r2SCAN+rVV10//rev-vdW-DF2 run on the reaction HCOOH* → HCO* + OH* on Ru(0001) precovered with 1.3 (EtCp) per nm², 1.59 nm² cell (remark: the same calculation in rev-vdW-DF2 missed its lab check on clean surfaces' barriers; the clean surface's cell may differ in width) finished: change in transition-state energy from the clean surface, with both energies relative to the gas = 0.01 eV
RPBE//rev-vdW-DF2 run on reaction HCOOH* → CHOH* + O* on Rh(211) precovered with 1.7 hfac per nm², 1.78 nm² cell, hfac: hexafluoroacetylacetonate (remark: the search may have missed a lower arrangement of the layer; the clean surface's cell may differ in width) finished: change in transition-state energy from the clean surface, with both energies relative to the gas = 0.22 eV
r2SCAN+rVV10//rev-vdW-DF2 run on dissociation of adsorbed MoOCl₄ into adsorbed MoOCl₃ and Cl on Cl-precovered Mo(110) (5.3 Cl atoms per nm²), 1.12 nm² cell (remark: the same calculation in rev-vdW-DF2 missed its lab check on clean surfaces' barriers; the layer rearranges into a higher form than its reference, and a lower one may exist; the clean surface's value is doubtful) finished: change in transition-state energy from the clean surface, with both energies relative to the gas = 1.92 eV